First-principles data

## SrPd2In [P63/mmc]
TASK results
electronic DOS in a window of about ±0.2 eV centered on the Fermi energy: 0.423 states/eV per atom

## ZnSnP$_{14}$ [Pnma, #62], uniaxial strain ε = -1.5% along [010]
hybrid DFT (HSE06) results
maximum distance from Zn to its first-shell neighbors: 2.492 Å
strain averaged over the two transverse directions: 0.375 %